First-principles data

formula & case & theory & remark & E$_{seg}$ at the most favorable segregation site, relative to a substitutional site in bulk Ir (negative if bound) [eV] \\
\hline
Ir (fcc) sigma-3 (112)[1$\bar{1}$0] symmetric tilt grain boundary containing Ge & solute coverage of one atom per 0.72 nm² & DFT (r2SCAN) & this method missed its lab check & -0.58 \\